ordered Ba0.5Sr0.5TiO3 (Fm-3m, cubic)
functional: PBE
remark: doubtful: the cell and its end members may not have kept one structure
ΔE_mix vs. I4/mcm SrTiO3 and I4/mcm BaTiO3: 6.561 meV per atom